Simulation summary

a-Si3N4 (4.3 F nm⁻², 4.3 NH nm⁻²), etch step (*N)SiF3 + CF4(g) → *N(CF3) + SiF4(g) (CF4 breaking the last Si-N back bond; once the site has reacted with 2 HF), scission of the 1.67 Å bond at the Si with starting bonds Si-F 1.57, 1.58, 1.58 Å and Si-N 1.67 Å, in-plane cell area 1.16 nm² by r2SCAN+rVV10 (remark: its edge-sharing tetrahedra may be unusually reactive; one patch of a glass that a learned potential made; one site of one small amorphous model; the surface is metastable, as it has a lower form) → new N-C bond length in the product 1.39 angstrom
ordered Hf0.5Zr0.5O2 [#7], Sc–Mg defect pair (Sc_Hf–Mg_Hf), polar orthorhombic phase, Hf and Zr in alternate (001) planes, charge -1, atom: O with 1 O at 1.50 Å, 1 Sc at 2.17 Å, 1 Mg at 2.29 Å and 2 Zr at 2.31 to 2.85 Å, 2.2 Å from the defect by r²SCAN → ground-state partial charge on oxygen from Bader analysis -0.78 e, Δq_Bader(O) relative to the pristine bulk 0.54 e
breakup of adsorbed BOC(CF3)(CHC(CF3)(O)) into surface-bound hfac and one B adatom on the rhodium (100) surface, hfac: hexafluoroacetylacetonate by harmonic transition-state theory on r2SCAN+rVV10//rev-vdW-DF2 (remark: the same calculation in rev-vdW-DF2 missed its lab check on barriers) → decadic logarithm of the forward rate coefficient in s⁻¹ at 200 °C 1.8, decadic logarithm of the forward rate coefficient in s⁻¹ at 300 °C 3.8, decadic logarithm of the forward rate coefficient in s⁻¹ at 400 °C 5.2, log10(k_rev/s⁻¹) at 300 °C, per site at unit coverages 3.9
bare α-quartz SiO2(0001), closed by siloxane bridges, etch step (*O)SiF3 + HF(g) → *OH + SiF4(g) (HF breaking the last Si-O back bond; once the site has reacted with 3 HF), 1.44 nm² cell by transition-state theory on RPBE//r2SCAN+rVV10 (remark: r2SCAN+rVV10 missed its lab check on barriers) → base-10 logarithm of the reaction rate in s⁻¹ per unoccupied site, starting from the gaseous reactant at 1 Torr and 25 °C -15.5, base-10 logarithm of the reaction rate in s⁻¹ per unoccupied site, starting from the gaseous reactant at 1 Torr and 250 °C -8.0, base-10 logarithm of the reaction rate in s⁻¹ per unoccupied site, starting from the gaseous reactant at 1 Torr and 600 °C -3.9
zinc blende GaN with Ca on 33.3% of the cation sites and Nb on 16.7% of the cation sites, stress-free, one quasi-random Ga24Ca16Nb8N48 cell by r²SCAN (remark: not checked against measurements) → a-axis lattice constant 4.807 angstrom
second intermediate in the aqueous cleavage of the Ge-N bond of GeF3-NH2 (a cluster model of the oxidised surface of a nitride of Ge) by water, 3 further explicit waters, in pure water, associative path; at this point: adduct by B3LYP-D4/C-PCM → Ge–N distance to the leaving group 1.861 angstrom, internuclear separation R(Ge–O) of the new bond 1.800 angstrom, ∠(new bond, bond to LG) 122 degrees
diamond cubic Si, Te–Au defect pair (Te_Si–Au_Si), charge 0, spin 1/2, about Cs symmetry, nucleus: Au with 3 Si at 2.35 to 2.38 Å and 1 Te at 2.75 Å, part of the defect and with the most spin by PBEsol on HSE06 geometries → local spin population from Voronoi analysis 0.161 electrons
SiH2I2 on PtSi(011) (axes b < a < c), Si termination, precovered with 17.7 Pt per nm², surface cell area 1.58 nm² by optB88-vdW//rev-vdW-DF2 (remark: the same calculation in rev-vdW-DF2 missed its lab check on clean surfaces; an adsorbed state may be short-lived; it may split as it lands) → ΔE_ads (negative for stable adsorption) -1.43 eV, adsorption energy relative to that on the clean surface (positive = destabilized) -0.76 eV
NH3(ads) → NH2(ads) + H(ads) on chd-precovered (1.2 nm⁻²) Ru(10-15), 1.69 nm² cell, chd: 1,3-cyclohexadiene by optB88-vdW//rev-vdW-DF2 (remark: not checked against measurements) → reaction energy relative to isolated adsorbed species, without coadsorbate interactions -0.60 eV
W_6/graphene, no chemical reaction with the support by GGA-PBEsol (remark: the same calculation in r2SCAN+rVV10 missed its lab check) → flat-lying to heaped or upright conversion energy -3.52 eV
Co atom inserted into amorphous TeO2, average of the lowest-energy sites of the cells by r2SCAN+rVV10 on r2SCAN geometries (remark: not checked against measurements; a learned potential made the glass) → (2+/3+) level relative to the valence band maximum 0.52 eV, (0/2+) level relative to the valence band maximum 1.71 eV
cubic BAs [F-43m], Si on As's site next to a vacancy of B, in its lowest form at each charge by HSE (remark: not checked against measurements) → CTL (-1/-2) referenced to the valence band edge, cell volume changed hydrostatically by -1.5% 1.009 eV, CTL (-1/-2) referenced to the valence band edge, cell volume changed hydrostatically by +1.5% 1.038 eV, thermodynamic transition level -1/-2 above the valence band edge for -2% biaxial strain on (001), in the most stable defect orientation 1.037 eV, thermodynamic transition level -1/-2 above the valence band edge for +2% biaxial strain on (001), in the most stable defect orientation 0.916 eV, thermodynamic transition level (-1/-2) relative to the valence band maximum, uniaxial stress along [110] giving -1% strain, energetically preferred orientation 0.932 eV, thermodynamic transition level (-1/-2) relative to the valence band maximum, uniaxial stress along [110] giving +1% strain, energetically preferred orientation 0.998 eV
metathesis reaction ScBr3 + Al(C2H5)3 → Sc(C2H5)Br2 + Al(C2H5)2Br in the gas phase by collision-limit rate theory on ωB97M-V//ωB97X-D3(BJ) (remark: not checked against measurements; no saddle was found, and the real rate may be far lower; the pair may be trapped as a complex) → log10 of an upper limit on the reaction probability per collision at 100 °C in the high-pressure limit -1.4, log10 of an upper limit on the reaction probability per collision at 200 °C in the high-pressure limit -0.9, log10 of an upper limit on the reaction probability per collision at 300 °C in the high-pressure limit -0.7, log10 of an upper limit on the reaction probability per collision at 400 °C in the high-pressure limit -0.5
Si-O bond-breaking step in wet etching of SiO2 (modeled by the Si(OSiH3)(OH)2-OSiH3 cluster) by liquid water, in neat water with 2 additional explicit waters, associative route by PBE0-D3(BJ)/SMD//B3LYP-D4 (remark: this method missed its lab check) → Gibbs free energy of association of the separated reactants into the reactant complex at 25 °C 10.6 kJ mol⁻¹, free energy of the Si–O bond-forming transition state TS1 relative to the isolated reactants at 25 °C 60.3 kJ mol⁻¹, free energy of intermediate 1 (adduct) at 25 °C with respect to the separated reactants 57.1 kJ mol⁻¹, G(INT2, adduct) − G(separated reactants) at 25 °C 86.5 kJ mol⁻¹, Gibbs free energy change from the separated reactants to the product complex at 25 °C 24.5 kJ mol⁻¹
C diffusion in bulk Ir by GGA-PBEsol (remark: the same calculation in r2SCAN missed its lab check) → sum of migration energy and any defect formation energy 1.73 eV
interstitial H in amorphous In-Sn oxide (In:Sn = 9:1), 153-atom sample no. 2 by HSE (remark: a learned potential made the glass; the activation energy is too high, to judge by measurements on In-Ga-Zn oxides) → activation energy for long-range migration out of the deepest trap site, charge +1 1.08 eV